{"formula": "Hf4Pt4InSn3", "sg": "P-43m", "xc": "r2SCAN", "theoretical density [g cm⁻³]": 12.76, "decomposition energy (negative if stable) [meV per atom]": 12, "atomization energy per atom [eV/atom]": 6.06, "DOS at EF [per eV per atom]": 0.52}
{"formula": "Lu2MnCo5B2", "sg": "P4/mbm", "xc": "r2SCAN", "ΔEf [eV/atom]": -0.32}
{"formula": "Ga3InTe4", "sg": "Pm", "xc": "r2SCAN+rVV10", "V/N [Å3/atom]": 31.8}
{"formula": "Al20AsN19", "sg": "Pm", "xc": "r2SCAN", "theoretical density [g cm⁻³]": 3.37, "decomposition energy (negative if stable) [meV per atom]": 90, "atomization energy per atom [eV/atom]": 5.63}
{"formula": "NbVO5", "sg": "Pnma", "xc": "r2SCAN", "EST (electron) [eV]": 0.04, "separation between the self-trapped electron level and the bottom of the conduction band [eV]": 0.69}
{"formula": "Ge2Te2Se(150) slab", "sg": "Cmc21", "xc": "r2SCAN+rVV10", "work function Φ [eV]": 5.07}
{"formula": "Ca2Ge4O9", "sg": "P-1", "xc": "r2SCAN", "magnetic moment [μB per atom]": 0.00}
{"formula": "Al13Fe3(40-41) slab", "sg": "R3c", "case": "nonmagnetic calculation", "xc": "r2SCAN", "surface energy per unit area [J m⁻²]": 1.51}
{"formula": "CdLi2SiS4", "sg": "Pmn21", "measured": "density = 2.88 g/cm³ (orthorhombic, X-ray density)", "xc": "r2SCAN+rVV10", "theoretical density [g cm⁻³]": 2.88, "decomposition energy (negative if stable) [meV per atom]": -31, "atomization energy per atom [eV/atom]": 3.84}
{"formula": "MoW3C4", "sg": "Imm2", "xc": "r2SCAN", "magnetic moment [μB per atom]": 0.00}
{"formula": "Bi3Li2RbSe3S3(001) slab", "sg": "C2/m", "xc": "r2SCAN+rVV10", "semilocal ionisation potential IP = E_vac − EV [eV]": 2.34, "CBM depth below vacuum (semi-local functional) [eV]": 0.78}
{"formula": "Ba8Sr7PbO32", "sg": "P1", "xc": "r2SCAN", "V/N [Å3/atom]": 15.8}
{"formula": "W11OsAl8O48", "sg": "P2", "case": "nonmagnetic calculation", "xc": "r2SCAN", "V/N [Å3/atom]": 15.3}
{"formula": "cubic perovskite cesium trifluorostannate", "xc": "r2SCAN", "theoretical density [g cm⁻³]": 4.83, "atomization energy per atom [eV/atom]": 3.89}
{"formula": "GaCdAgTe3(010) slab", "sg": "Cm", "xc": "r2SCAN", "ionisation energy [eV]": 5.34}
{"formula": "Ti5Hg3Br10", "sg": "P3m1", "xc": "HSE06", "theoretical energy band gap [eV]": 0.07}
{"formula": "Re2BiO6", "sg": "C2/c", "xc": "r2SCAN", "V/N [Å3/atom]": 12.2}
{"formula": "AlKSi", "sg": "P63/mmc", "xc": "r2SCAN", "theoretical density [g cm⁻³]": 1.84, "decomposition energy (negative if stable) [meV per atom]": 47, "atomization energy per atom [eV/atom]": 3.14}
{"formula": "AlPtTa", "sg": "F-43m", "case": "neutral platinum monovacancy (V_Pt), Pt-rich limit", "xc": "r2SCAN", "ΔEf [eV]": 5.64}
{"formula": "W2SnHfY2O12", "sg": "P2", "xc": "r2SCAN", "V/N [Å3/atom]": 12.3}
{"formula": "β-indium(II) selenide", "sg": "P63/mmc", "xc": "the study of doping limits (r2SCAN+rVV10, against HSE06's band edges)", "EF − EV at the p-type doping limit [eV]": -0.32, "upper limit of the Fermi level under n-type doping, measured down from the CBM [eV]": -0.81}
{"formula": "Na3SbO", "sg": "P-1", "xc": "HSE06", "theoretical energy band gap [eV]": 1.09}
{"formula": "Ti2ZnN", "sg": "C2/m", "xc": "r2SCAN", "theoretical density [g cm⁻³]": 5.62, "atomization energy per atom [eV/atom]": 5.03, "DOS at EF [per eV per atom]": 0.392}
{"formula": "BaCeTiN3", "sg": "P21/c", "xc": "r2SCAN", "theoretical energy band gap [eV]": 0.17}